Simulation summary

Formula & System & Theory & Remark & Result \\
\hline
protonolysis reaction HfCl4(g) + CH3SH(g) → Hf(CH3S)Cl3(g) + HCl(g) & - & PBE0-D3(BJ)//ωB97X-D3(BJ) & the same calculation in ωB97M-V missed its lab check on activation energies; the saddle lies below the separated products & activation enthalpy at 298 K relative to the separated reactants on the singlet surface 44.8 kJ/mol \\
substitutional B on the Ta site in amorphous Ta40W35Si25 & mean over sites & RPBE on r²SCAN geometries & not checked against measurements; a learned potential made the glass; some hops differ from the host atom's; only 1 site gave a value; sites were chosen for an easy hop of the host's atom & impurity–vacancy binding energy with a neighboring V_Ta (positive values mean attraction) -0.17 eV; vacancy-hop activation energy relative to Ta self-diffusion (migration barrier difference minus binding energy) -0.45 eV \\